DFT results

Crystal; Symmetry; Method; CIELAB lightness; Redness (a*); b* value; C* (CIELAB color)
orthorhombic CeReB4; Pbam; r²SCAN; 74; -2; 1; 2
IrZnIn2; P63/mmc; r²SCAN; 75; -5; 1; 5
orthorhombic YNiSn4; Cmmm; r²SCAN; 81; 2; 3; 3
orthorhombic Y4Pd3Cu; Pmm2; r²SCAN; 77; -2; 9; 9
Y2Ag3Ga; Pmm2; r²SCAN; 81; -1; 14; 14
cubic TiMo2Al; F-43m; r²SCAN; 79; -2; -2; 3
tetragonal MgHfIrPt; I-4m2; r²SCAN; 79; 6; 14; 15
Mg3Au4Sn; Im-3m; r²SCAN; 93; 2; -1; 2
orthorhombic Cu2TiSn; Pmmn; r²SCAN; 72; 4; 4; 6
cubic Ti6PdPt; Pm-3; r²SCAN; 83; -2; 13; 13
orthorhombic Pt2B; Pnnm; r²SCAN; 73; 1; 0.00; 1
tetragonal SrLaMg2Ru; P4/mmm; r²SCAN; 70; -1; -2; 3
L21 YAu2In; -; r²SCAN; 89; -4; 19; 20
rhombohedral Mg6PtAg; R-3m; r²SCAN; 88; -5; 0.00; 5
orthorhombic ordered TiTa0.5Nb0.5; Cmcm; r²SCAN; 76; 4; 2; 4
tetragonal CaLa2Ga3; P4/mmm; r²SCAN; 85; -2; 5; 6
tetragonal Th2Cu4GaSi3; P-4m2; r²SCAN; 78; -2; 2; 3
hexagonal CaLaPd8B2; P6/mmm; r²SCAN; 77; 1; 1; 2
Cu5Ga; C2/m; r²SCAN; 85; 10; 17; 20
tetragonal Hf4AlP; P4/mcc; r²SCAN; 77; 0.00; 2; 2
monoclinic CaPt2InSn; P2_1/m; r²SCAN; 84; -3; 10; 11
tetragonal Y5Pd4Au; P4/mmm; r²SCAN; 74; 7; 19; 20
orthorhombic Ir2NiGe; Fmmm; r²SCAN; 80; 2; 0.00; 2
orthorhombic Ca4AuSn3; Pmm2; r²SCAN; 72; -3; 6; 7
tetragonal Zr4TiCo; P4/mcc; r²SCAN; 80; 2; 0.00; 2
orthorhombic BaRh2Ge2; Fddd; r²SCAN; 69; 3; 1; 3
orthorhombic Ca2Rh2Sn; Immm; r²SCAN; 76; -3; 1; 3
orthorhombic Mg3CuGa2; Ibam; r²SCAN; 88; -3; -3; 5
orthorhombic HfZrZn2In; Amm2; r²SCAN; 77; 1; 1; 1
Zr4Co3Rh; R-3m; r²SCAN; 74; 2; 0.00; 2
monoclinic YPd2Au6; C2/m; r²SCAN; 78; 2; 4; 5
orthorhombic Ca4AlSn3; Pmm2; r²SCAN; 73; -5; -1; 5